First-principles data

We ran DFT (r2SCAN) on interstitial Rh in H-free amorphous SiOC at 9% C (total charge 0, sample mean over the set of cells) (remark: the glass is a bond-switching model) and found that its Bader charge of Rh (at the start of migration) is -0.31 e, its net spin moment (at the start of migration) is 1 μB, its distance from Rh to its nearest atom (at the start of migration) is 2.09 Å and its strain energy of the glass (at the start of migration) is 3.59 eV.